Calculated properties

BaAgF6 (C2/m), (010) surface, 7.7 Å film / DFT (LDA) (remark: doubtful) / WF: 7.76 eV
rhombohedral Ta$_{7}$Ir$_{6}$ (R$\bar{3}$m, no. 166), (10$\bar{1}$1) surface, 8.9 Å film / DFT-PBEsol / WF: 4.62 eV
trigonal HfWN (P3m1, no. 156), (11$\bar{2}$0) surface, 7.8 Å film / MS1 / WF: 3.30 eV
Ti6N2O (P-31m), (10-10) surface, 17.8 Å film / DFT (r2SCAN) / WF: 3.12 eV
CaPd2Sn, (100) film, about 8 Å thick (on the ordered crystal's own axes), with Ge for the outermost Sn / DFT (r2SCAN) / WF: 3.07 eV
rhombohedral RuCuZn$_{2}$ (R$\bar{3}$m, no. 166), (10$\bar{1}$0) surface, 7.7 Å film / DFT-PBEsol / WF: 4.50 eV
trigonal Ti$_{2}$Co$_{2}$NiSi$_{4}$ (P$\bar{3}$m1, no. 164), (11$\bar{2}$0) surface, 3.8 Å film / DFT-PBEsol / WF: 4.22 eV
rhombohedral LaNiAl$_{4}$Ge$_{2}$ (R$\bar{3}$m, no. 166), (10$\bar{1}$0) surface, 3.6 Å film / DFT (r2SCAN) / WF: 4.31 eV